PBEsol predicts that rhombohedral Ge2Si3 [R-3m] has a lattice constant a of 3.903 Å and a unit cell dimension c of 47.75 Å.

PBE predicts that Y incorporated on the Sr sublattice (12-fold site) in Ruddlesden–Popper Ti2Sr3O7 [I4/mmm] (1 in 6) has a lattice constant a of 3.926 Å, a unit cell dimension c of 20.43 Å, a ⟨d⟩ from the doped site to its 12 NNs of 2.730 Å and a relative change in volume per atom of -0.647 %.

rVV10 predicts that monoclinic PtSe2O5 [C2/c] has a lattice constant a of 12.12 Å, a unit-cell edge length b of 5.844 Å, a unit cell dimension c of 6.987 Å, a ρ of 6.036 g/cm^3, a mean distance to the closest neighbouring atom of 1.790 Å and a conventional-cell β of 105.8 °.

rVV10 gives Fe incorporated on the Nb sublattice in orthorhombic niobium molybdenum selenide NbMoSe4 [Pmma] (25% Fe) a lattice constant a of 12.91 Å, a unit-cell edge length b of 3.396 Å, a unit cell dimension c of 5.920 Å, a ⟨d⟩ from the doped site to its 6 NNs of 2.491 Å and a relative change in volume per atom of -1.952 %.

r2SCAN gives rhombohedral Al5P2As3 [R3m] a lattice constant a of 3.956 Å, a unit cell dimension c of 48.45 Å, a ρ of 3.199 g/cm^3, a mean distance to the closest neighbouring atom of 2.407 Å and a shortest nearest-neighbor distance of 2.371 Å.

PBE predicts that Cu incorporated on the Zn sublattice in orthorhombic SnZnPAs [Pmm2] (1 in 8) has a lattice constant a of 4.101 Å, a unit-cell edge length b of 4.121 Å, a unit cell dimension c of 5.791 Å, a ⟨d⟩ from the doped site to its 4 NNs of 2.348 Å and a relative change in volume per atom of -0.988 %.

PBEsol predicts that P incorporated on the Ge sublattice (site 1 of 7) in monoclinic SnGe7C4 [Cm] (1 in 21) has a lattice constant a of 13.31 Å, a unit-cell edge length b of 3.467 Å, a unit cell dimension c of 8.558 Å, a ⟨d⟩ from the doped site to its 2 NNs of 1.945 Å and a relative change in volume per atom of -0.435 %.

PBEsol gives Ti incorporated on the vanadium sublattice in orthorhombic vanadium tungsten nitride VWN2 [Pmm2] (1 in 8) a lattice constant a of 2.744 Å, a unit-cell edge length b of 2.805 Å, a unit cell dimension c of 4.832 Å, a ⟨d⟩ from the doped site to its 6 NNs of 2.122 Å and a relative change in volume per atom of 0.567 %.

PBEsol predicts that trigonal Ag2CuAl intermetallic [P3m1] has a lattice constant a of 2.830 Å, a unit cell dimension c of 8.670 Å, a ρ of 8.457 g/cm^3, a mean distance to the closest neighbouring atom of 2.620 Å and a shortest nearest-neighbor distance of 2.519 Å.

PBE gives P incorporated on the O sublattice (site 1 of 3) in orthorhombic tantalum oxide Ta2O5 [Cmmm] (10% P) a lattice constant a of 3.764 Å, a unit-cell edge length b of 13.28 Å, a unit cell dimension c of 3.950 Å, a ⟨d⟩ from the doped site to its 2 NNs of 2.053 Å and a relative change in volume per atom of -0.232 %.

PBE gives hexagonal Ni3InBi intermetallic [P-6m2] a lattice constant a of 4.325 Å and a unit cell dimension c of 5.200 Å.

PBEsol gives a sheet of zirconium chloride ZrCl2 a lattice constant a of 3.360 Å, a mean distance to the closest neighbouring atom of 2.575 Å, a vertical distance between the top and bottom atoms of 3.385 Å and an avg. distance from Cl to its 3 NNs of 2.575 Å.